According to r²SCAN, Ti₅Ru₄Cu in P4/mmm, No. 123 has a mean interband ε″ (800–2500 nm) of 25.